Calculated properties

formula & space group & functional & result \\
\hline
Pb$_2$ZnNpO$_8$ & Cmmm, orthorhombic & r2SCAN shifted to the HSE06 gap & refractive index at long wavelengths 2.24; electronic permittivity 5.01; refractive index at 589 nm 2.33; birefringence at long wavelengths 0.181; birefringence at 589 nm 0.196; Abbe number 16 \\
CaCu$_2$F$_6$ & C2/m, monoclinic & r2SCAN shifted to the HSE06 gap & refractive index at long wavelengths 1.49; electronic permittivity 2.21; refractive index at 589 nm 1.50; birefringence at long wavelengths 0.139; birefringence at 589 nm 0.157; Abbe number 50 \\
Gd$_2$MgO$_2$Se$_2$ & P4$_2$/nmc, tetragonal & r2SCAN shifted to the HSE06 gap & refractive index at long wavelengths 2.29; electronic permittivity 5.26; refractive index at 589 nm 2.39; birefringence at long wavelengths 0.087; birefringence at 589 nm 0.106; Abbe number 18 \\
C$_2$H$_2$ClN$_3$ & Pca2$_1$, orthorhombic & r2SCAN+rVV10 shifted to the HSE06 gap & refractive index at long wavelengths 1.72; electronic permittivity 2.96; refractive index at 589 nm 1.74; birefringence at long wavelengths 0.284; birefringence at 589 nm 0.302; Abbe number 43 \\
CsLaCdSe3 & Cmcm & r2SCAN+rVV10 shifted to the HSE06 gap & refractive index at long wavelengths 2.28; electronic permittivity 5.20; refractive index at 589 nm 2.42; birefringence at long wavelengths 0.107; birefringence at 589 nm 0.135; Abbe number 12 \\
Mg$_5$Al(OH)$_{13}$·4H$_2$O & P1, triclinic & r2SCAN+rVV10 shifted to the HSE06 gap & refractive index at long wavelengths 1.49; electronic permittivity 2.23; refractive index at 589 nm 1.50; birefringence at long wavelengths 0.032; birefringence at 589 nm 0.032; Abbe number 73 \\
RbBiMnF$_6$ & P312, trigonal & r2SCAN+U shifted to the HSE06 gap & refractive index at long wavelengths 1.51; electronic permittivity 2.29; refractive index at 589 nm 1.53; birefringence at long wavelengths 0.046; birefringence at 589 nm 0.049; Abbe number 40 \\
Tl$_3$TaSe$_3$S & R3m, rhombohedral & r2SCAN+rVV10 shifted to the HSE06 gap & refractive index at long wavelengths 2.73; electronic permittivity 7.47; refractive index at 589 nm 3.03; birefringence at long wavelengths 0.014; birefringence at 589 nm 0.015; onset of direct absorption at 1 per μm 2.84 eV \\